DFT results

HSE06 predicts that the (001) surface of La2Zr2O5Se2 in I4/mmm (ending in Se over La, from the bulk band edges) has an E_vac − E_VBM of 6.38 eV.
r²SCAN+rVV10 gives the (010) surface of meyerhofferite (CaB3O3(OH)5·H2O) (H (out of O2H) termination above H, 2 O (out of O2H) and H, from the bulk band edges) an E_vac − E_VBM of 6.31 eV.
HSE06 predicts that the (10-1) surface of PdAu2F8 in P21/c, No. 14 (F termination above AuF2 (out of AuF3), F (out of AuF3) and Pd, from the bulk band edges) has an E_vac − E_VBM of 9.30 eV.
r²SCAN+rVV10 predicts that the (001) surface of C6H8Li2O4 in P-1, No. 2 (H termination above H and 2 H, from the bulk band edges) has an E_vac − E_VBM of 6.09 eV.
HSE06 gives the (001) surface of A-phase vanadium dioxide in P4/ncc, No. 130 (VO2 termination above VO2, from the bulk band edges) an E_vac − E_VBM of 6.44 eV.
HSE06 predicts that the (001) surface of Bi4CoAl7O18 in P2, No. 3 (Bi (out of BiAl) termination above 2 O, Al (out of BiAl), O, O and Al2O, from the bulk band edges) has an E_vac − E_VBM of 6.28 eV.
r2SCAN predicts that the (001) surface of CuGa2AsSe2 in I-4m2, No. 119 (a half-occupied layer of Cu termination above Se, from the bulk band edges) has an E_vac − E_VBM of 4.71 eV.
HSE06 predicts that the (10-11) surface of LaIr3Si7 in R-3c, No. 167 (Si termination above IrSi, from the bulk band edges) has an E_vac − E_VBM of 4.33 eV.
r2SCAN predicts that the (33-1) surface of MgBe2S3 in Cc, No. 9 (S termination above MgBe2S, from the bulk band edges) has an E_vac − E_VBM of 6.65 eV.
r2SCAN predicts that the (100) surface of barium tungstate in P21/c, No. 14 (O termination above 2 O, from the bulk band edges) has an E_vac − E_VBM of 6.61 eV.
HSE06 gives the (210) surface of NiHfF6 in Fm-3m (ending in F (out of NiHfF4) over half a plane of F, NiHfF3 (out of NiHfF4) and 2 F, from the bulk band edges) an E_vac − E_VBM of 9.99 eV.
r2SCAN predicts that the (100) surface of In4GeS4 in Pa-3 (ending in S over 2 In, from the bulk band edges) has an E_vac − E_VBM of 6.18 eV.
HSE06 gives the (010) surface of KAlH4P4O14 in P-1, No. 2 (a half-occupied layer of KH2 termination above O, from the bulk band edges) an E_vac − E_VBM of 7.45 eV.
HSE06 predicts that the (110) surface of Nb2RuPdSn2 in I-42d, No. 122 (Nb2RuPdSn2 termination above Nb2RuPdSn2, from the bulk band edges) has an E_vac − E_VBM of 4.71 eV.
HSE06 predicts that the (011) surface of CdAsP in I212121 (ending in half a plane of Cd over As, from the bulk band edges) has an E_vac − E_VBM of 4.38 eV.
r2SCAN gives the (110) surface of BaAs2O6 in C2/c, No. 15 (O termination above Ba, from the bulk band edges) an E_vac − E_VBM of 6.51 eV.
r²SCAN+rVV10 gives the (001) surface of scandium(III) telluride in P21/m, No. 11 (Te termination above Sc, from the bulk band edges) an E_vac − E_VBM of 6.25 eV.
HSE06 predicts that the (0001) surface of CdI2-type titanium dichloride in P-3m1, No. 164 (Cl termination above Ti, from the bulk band edges) has an E_vac − E_VBM of 5.44 eV.
HSE06 gives the (110) surface of ullmannite-type IrSbSe (Se termination above Ir2SbSe, from the bulk band edges) an E_vac − E_VBM of 5.47 eV.
HSE06 predicts that the (001) surface of Mg2Zn3SeS4 in I-4m2 (ending in half a plane of Zn over S, Zn, S and Mg, from the bulk band edges) has an E_vac − E_VBM of 6.61 eV.
HSE06 predicts that the (10-10) surface of hexagonal lanthana in P-3m1, No. 164 (a half-occupied layer of O termination above LaO, from the bulk band edges) has an E_vac − E_VBM of 5.44 eV.
r2SCAN gives the (100) surface of monoclinic calcium pyroniobate (a half-occupied layer of O termination above Nb, from the bulk band edges) an E_vac − E_VBM of 6.75 eV.
r2SCAN predicts that the (110) surface of Ba3Ga10GeO20 in C2/m, No. 12 (O termination above Ga and O, from the bulk band edges) has an E_vac − E_VBM of 7.14 eV.
r2SCAN predicts that the (111) surface of elpasolite Cs2NaBiF6 in Fm-3m (ending in half a plane of Na over CsF3, from the bulk band edges) has an E_vac − E_VBM of 5.31 eV.
HSE06 gives the (10-11) surface of LaFe3(BO3)4 in R32 (ending in O over O and Fe, from the bulk band edges) an E_vac − E_VBM of 8.09 eV.
r²SCAN+U predicts that the (11-1) surface of nickel metaphosphate in C2/c, No. 15 (O (out of PO) termination above P, O, O (out of NiO), O and 2 O, from the bulk band edges) has an E_vac − E_VBM of 9.57 eV.
r2SCAN gives the (010) surface of Sr2CaTeO6 in P21/c, No. 14 (O termination above O and SrO, from the bulk band edges) an E_vac − E_VBM of 6.76 eV.
r2SCAN predicts that the (100) surface of Na2Mn(NH2)4 in P21/c, No. 14 (2 H termination above a half-occupied layer of H, a half-occupied layer of N, N, a half-occupied layer of H and NaMn, from the bulk band edges) has an E_vac − E_VBM of 3.78 eV.
HSE06 gives the (101) surface of Mg4MnO5 in C2/m, No. 12 (Mg4MnO5 termination above Mg4MnO5, from the bulk band edges) an E_vac − E_VBM of 4.29 eV.
HSE06 predicts that the (10-11) surface of RbHoSe2 in R-3m, No. 166 (a half-occupied layer of Rb termination above Se, from the bulk band edges) (remark: 4f levels left out) has an E_vac − E_VBM of 4.64 eV.
HSE06 gives the (100) surface of Na2UO2(BO3) in Cmcm (ending in Na (out of NaO) over O (out of NaO) and UO3B, from the bulk band edges) an E_vac − E_VBM of 2.79 eV.
r2SCAN gives the (01-1) surface of švenekite (calcium dihydrogen arsenate) (H (out of HO) termination above O (out of HO), O, a half-occupied layer of H, As, H (out of HO), O, O (out of HO) and O, from the bulk band edges) an E_vac − E_VBM of 7.51 eV.